Calculated properties

Br-adsorbed Pt(111) (θ = 1.2 Br/nm², initially adsorbate-free surface), 0.80 nm² cell / RPBE//r²SCAN+rVV10 (remark: r2SCAN+rVV10 missed its lab check on level shifts; r2SCAN+rVV10's magnetism here may be an artefact) / work function: 5.14 eV / change in work function from the unmodified surface: -0.36 eV